Calculated properties

CaRh2P2 [I4/mmm], spin-orbit: if heavy
functional: linear response in r²SCAN
electron-phonon coupling λ in r2SCAN, with any correction for spin-orbit coupling: 0.57

orthorhombic phosphoryl nitride [I212121]
functional: HSE06 hybrid DFT
volume: 13 Å³/atom